DFT results

Crystal & Symmetry & System & Method & Remark & Result \\
\hline
Rb$_2$KNbO$_4$ & I$\bar{4}$2m, no. 121 & neutral antisite K on the Rb sublattice, 40-atom cell, from the pure elements & MACE-MPA-0+D3(BJ) (machine-learned potential) & - & formation energy -0.17 eV \\
Y$_3$ZrIr$_8$ & Cm, no. 8 & neutral vacancy on the Y sublattice (next to 12 Ir, 1 Y and 3 Zr), 36-atom cell & GGA-PBEsol & doubtful: the average over energy may be far from the value at the Fermi level itself, and can even change the other way & density of states within about 0.4 eV of the Fermi level 0.795 states/eV per atom \\
Zr$_2$Ti$_6$Si$_7$Ge & Cm, no. 8 & neutral vacancy on the Ti sublattice (site 4 of 5), 32-atom cell, from the pure elements & LDA & doubtful: it includes the strain energy of another functional's geometry & formation energy 3.55 eV \\
Cd$_2$Zn$_5$Te$_7$ & R3m, no. 160 & Tl-for-Cd substitution (site 1 of 2), 1 in 6 & r²SCAN & - & lattice constant a 4.408 Å; lattice constant c 76.72 Å; mean distance from the doped site to its 4 nearest neighbours 2.977 Å; change in volume per atom 1.101 % \\
cubic potassium bismuthide & - & neutral vacancy on the Bi sublattice, 32-atom cell & r²SCAN & - & mean outward shift of the defect site's first shell of neighbours -0.037 Å; largest shift of a host atom 0.312 Å \\
Hf$_5$In$_3$ & P6$_3$/mcm, no. 193 & - & SCAN & - & density of states within about 0.4 eV of the Fermi level 0.804 states/eV per atom \\
Bi$_3$SbS$_3$Te$_3$ & Cm, no. 8 & As-for-S substitution (next to 3 Bi), 1 in 9 & LDA & doubtful & substitution energy 1.06 eV \\
Co$_3$Al$_3$Si & R$\bar{3}$m, no. 166 & neutral native Si interstitial, 28-atom cell, from the pure elements & PET-OMat-S (machine-learned potential) & - & formation energy -0.04 eV \\
Sr$_5$Ge$_2$Sb & Fmmm, no. 69 & neutral vacancy on the Sb sublattice, 32-atom cell, from the pure elements & vdW-DF2 & doubtful: it includes the strain energy of another functional's geometry & formation energy 3.48 eV \\
W$_2$Mo(001) surface & Cmcm, no. 63 & 8.9 Å film & r²SCAN & - & mean distance to the nearest neighbour 2.675 Å; distance between the film's outermost nuclei 6.588 Å; shortest distance between two atoms 2.672 Å \\
AgAlSnSe$_4$ & Imma, no. 74 & neutral antisite Al on the Ag sublattice, 28-atom cell, from the pure elements & HSE06 & doubtful: it includes the strain energy of another functional's geometry & formation energy -0.59 eV \\
Sc$_4$BBrCl$_4$ & C2/m, no. 12 & - & r²SCAN & - & formation energy -1.87 eV/atom \\